Calculated properties

Calculations on wurtzite AlN with Zn on 4.17% of the cation sites and O on 4.17% of the anion sites (no applied stress, one quasirandom Al46Zn2N46O2 supercell, lowest-energy route found for polarity inversion of 48 f.u., path unconstrained) with r2SCAN+rVV10 yield an average volume per cation in the transition-state structure of 21.27 Å³, a c/a ratio at the saddle point of 1.620 and a calculated E_gap (at the transition state) of 4.0 eV.
Calculations on polar orthorhombic (Pca21) Hf0.5Zr0.5O2 with Ti on 12.5% of the cation sites ((111) film at +2% biaxial strain, one quasi-random Hf14Zr14Ti4O64 cell, uniform polarization reversal with the polar and spacer layers swapping roles) with r2SCAN+rVV10 yield an average volume per cation in the transition-state structure of 34.95 Å³ and a calculated E_gap (at the transition state) of 3.7 eV.
With r2SCAN+rVV10, we obtain for polar orthorhombic (Pca21) Hf0.75Zr0.25O2 with Ge on 6.25% of the cation sites (stress-free, one quasi-random Hf23Zr7Ge2O64 cell, uniform polarization reversal through the tetragonal structure) an average volume per cation in the transition-state structure of 33.41 Å³ and a calculated E_gap (at the transition state) of 4.7 eV.